Calculated properties

## TiOsTl2 (F-43m)
PBEsol results
density of states within about 0.2 eV of the Fermi level: 0.778 states/eV per atom
mean Fermi velocity: 2.774 10⁵ m/s

## tetragonal Au2Nb3 (I4/mmm, tetragonal)
mBEEF results
density of states within about 0.2 eV of the Fermi level: 0.649 states/eV per atom

## tetragonal InAgMg2Ba (I4mm, tetragonal)
HSE06 results
density of states within about 0.2 eV of the Fermi level: 0.704 states/eV per atom

## orthorhombic Rh5Mo3 (Amm2, orthorhombic)
HSE12 results
remark: doubtful: the average over energy may be far from the value at the Fermi level itself, and can even change the other way
density of states within about 0.2 eV of the Fermi level: 0.386 states/eV per atom

## ScPdCuGe2 (I-4m2), -3.6% biaxial strain in the (001) plane, other dimensions held
r2SCAN+D3(BJ)-ATM results
density of states within about 0.2 eV of the Fermi level: 0.331 states/eV per atom
energy relative to the unstrained cell: 38.15 meV/atom
mean in-plane stress, positive in tension: -11.40 GPa

## tetragonal TaCdN2 (I41/amd, tetragonal)
TM results
density of states within about 0.2 eV of the Fermi level: 0.469 states/eV per atom

## rhombohedral AlCoBa2 (R3m, rhombohedral), cell parameters taken from Ba2CoGa
BEEF-vdW results
density of states within about 0.2 eV of the Fermi level: 1.207 states/eV per atom
mean Fermi velocity: 2.080 10⁵ m/s

## tetragonal Al7Rh (P4/mmm, tetragonal)
TPSS results
density of states within about 0.2 eV of the Fermi level: 0.339 states/eV per atom

## FeN2 (Pnnm), on the lattice of RuN2
SCAN+rVV10 results
density of states within about 0.2 eV of the Fermi level: 0.492 states/eV per atom
spin polarisation near the Fermi level: -44.26 %
largest spin moment on one atom: 2.684 μB

## orthorhombic W2TaCN2 (Amm2, orthorhombic)
rMS-RPBEl results
density of states within about 0.2 eV of the Fermi level: 0.336 states/eV per atom

## trigonal Al2CuPt3 (P3m1, trigonal), biaxially strained by +2.4% in the (0001) plane
PBEsol results
density of states within about 0.2 eV of the Fermi level: 0.501 states/eV per atom
energy relative to the unstrained cell: 13.45 meV/atom
mean in-plane stress, positive in tension: 5.937 GPa

## monoclinic ZrSnS3Se (Cm, monoclinic)
LDA (VWN) results
density of states within about 0.2 eV of the Fermi level: 0.181 states/eV per atom